| formula | space group | system | method | remark | result |
|---|---|---|---|---|---|
| SrCuSeF | P4/nmm | - | r2SCAN | - | √⟨u_c²⟩ of Sr at 298 K 0.099 angstrom; root-mean-square displacement of strontium perpendicular to the c axis at 298 K 0.090 angstrom; √⟨u_c²⟩ of Cu at 298 K 0.133 angstrom; root-mean-square displacement of copper perpendicular to the c axis at 298 K 0.175 angstrom; √⟨u_c²⟩ of Se at 298 K 0.112 angstrom; root-mean-square displacement of selenium perpendicular to the c axis at 298 K 0.100 angstrom |
| tellurite (TeO2) | - | conduction electrons | HSE06+SOC | - | S at carrier concentration 1e+18 cm⁻³ and T = 900 K -560 μV/K; S at carrier concentration 1e+19 cm⁻³ and T = 900 K -362 μV/K; S at carrier concentration 1e+20 cm⁻³ and T = 900 K -175 μV/K |
| ordered InTe0.5Se0.5 | P-6m2 | - | r²SCAN+rVV10 and r²SCAN | - | Frohlich constant for electrons 0.209; polaronic binding energy of a conduction electron 4.6 meV; electron polaron effective mass 0.096 mₑ; Fröhlich α (holes) 0.418; binding energy E_pol of a hole polaron 9.4 meV; mean longitudinal optical phonon energy 22 meV |
| O5 P1 V1 | P4/n | valence-band holes | r²SCAN+SOC | The holes are so heavy that they may hop rather than move in bands, which the calculation assumes | S at carrier concentration 1e+18 cm⁻³ and T = 900 K 914 μV/K; S at carrier concentration 1e+19 cm⁻³ and T = 900 K 715 μV/K; S at carrier concentration 1e+20 cm⁻³ and T = 900 K 517 μV/K; S at carrier concentration 1e+21 cm⁻³ and T = 900 K 318 μV/K |
| C1 Cl2 Eu2 N2 | C2/m | at 600 K | r2SCAN | - | frequency at 50% cumulative lattice thermal conductivity for 100 nm grains 50 cm⁻¹; frequency at 90% cumulative lattice thermal conductivity for 100 nm grains 108 cm⁻¹ |
| Co1 Pd2 | Immm | - | r2SCAN | - | rms displacement of Co along the a axis at 298 K 0.087 angstrom; rms displacement u_rms of Co along [010] at T = 298 K 0.073 angstrom; √⟨u_c²⟩ of Co at 298 K 0.084 angstrom; rms displacement of Pd along the a axis at 298 K 0.072 angstrom; rms displacement u_rms of Pd along [010] at T = 298 K 0.079 angstrom; √⟨u_c²⟩ of Pd at 298 K 0.075 angstrom |
| α-Rb2Te | Pnma | at 300 K | r²SCAN+rVV10 | - | median mean free path Λ of thermal energy carriers 3.8 nm; median v_g of heat-carrying phonons 1.1 km s⁻¹; median phonon lifetime (heat-carrying modes) 3.4 ps |
| ordered Sn0.25Ge0.75S | Pm | at 300 K | r²SCAN+rVV10 | - | frequency at 50% cumulative lattice thermal conductivity for 100 nm grains 64 cm⁻¹; frequency at 90% cumulative lattice thermal conductivity for 100 nm grains 127 cm⁻¹ |